First-principles data

NiGaIO6 (space group P-31c) / r2SCAN meta-GGA / mh (∥ ab): 12 m₀ / hole effective mass along [001]: 3.3 m₀
NpCoBaO5 (space group C2/c) / r2SCAN+U / b-axis hole mass mh,b: 1.9 m₀ / mh at 14° to [100]: 2.7 m₀ / mh* (14° from c*): 2.9 m₀
LiHgSBr (space group Pmma) / r2SCAN+rVV10 / b-axis hole mass mh,b: 1.7 m₀ / hole effective mass along the a axis: 1.8 m₀ / hole effective mass along [001]: 5.0 m₀
C18H17ClN2O2 (space group P-1) / r2SCAN+rVV10 / hole effective mass mh* at 14° from [010]: 9.2 m₀ / mh* (14° from c*): 49 m₀
Cs3TmP2O8 (space group P-3m1) / r2SCAN meta-GGA / mh (∥ ab): 7.2 m₀ / hole effective mass along [001]: 3.7 m₀
Ag2CsF6 (space group R-3) / r2SCAN meta-GGA / mh (∥ ab): 8.9 m₀ / hole effective mass along [001]: 1.6 m₀
C15H12O2 (space group P21) / r2SCAN+rVV10 / mh* normal to the bc plane: 4.9 m₀ / b-axis hole mass mh,b: 7.9 m₀ / hole effective mass along [001]: 34 m₀
Ba2Ca2P2O (space group I4/mmm) / r2SCAN+rVV10 / mh (∥ ab): 0.27 m₀ / hole effective mass along [001]: 1.8 m₀
RuCaLiF6 (space group P-31c) / r2SCAN meta-GGA / mh (∥ ab): 34 m₀ / hole effective mass along [001]: 43 m₀
RuCa2SbO6 (space group P21/c) / r2SCAN meta-GGA / hole effective mass at 2 degrees from the crystallographic c direction: 7.6 m₀ / b-axis hole mass mh,b: 8.1 m₀
C12H12F6N2O4Si (space group P21/c) / r2SCAN+rVV10 / mh at 9° to the (100) plane normal: 20 m₀ / b-axis hole mass mh,b: 33 m₀
Sr2ClF3 (space group P-3m1) / r2SCAN meta-GGA / mh (∥ ab): 5.7 m₀ / hole effective mass along [001]: 1.8 m₀
C8H12ClCu (space group P-1) / r2SCAN+rVV10 / hole effective mass along a direction 16° from [1−10]: 15 m₀ / hole effective mass along a direction 15° from [110]: 40 m₀
AgCo(SeO4)2 (space group C2/m) / r2SCAN+U / hole effective mass along [001]: 2.1 m₀ / b-axis hole mass mh,b: 5.0 m₀ / mh* normal to the bc plane: 24 m₀
CdC2O4·3H2O (space group P-1) / r2SCAN+rVV10 / hole effective mass along a direction 4° from [101]: 3.1 m₀ / hole effective mass along a direction 24° from [11−1]: 8.9 m₀ / mh* (17° from b*): 15 m₀
gibbsite AlO3H3 (space group P21/c) / r2SCAN+rVV10 / b-axis hole mass mh,b: 5.7 m₀ / hole effective mass along the a axis: 41 m₀